Within Boltzmann equation in the hybrid HSE06, CaLu2O4 in Fd-3m (temperature: 300) is found to have an orientationally averaged κph at T = 300 K from the BTE with HSE06 force constants of 14.85 W m⁻¹ K⁻¹, a HSE06 Boltzmann-transport lattice thermal conductivity κl along the poorest-conducting direction at 300 K of 14.85 W m⁻¹ K⁻¹, an anisotropy factor κ_lat(max)/κ_lat(min) at T = 300 K from the BTE with the HSE06 hybrid functional of 1.00, a mean relative phonon linewidth at 300 K (BTE, HSE06) of 1.79 % and a relative coherence contribution to the lattice thermal conductivity at 300 K (BTE, HSE06) of 3.40 %.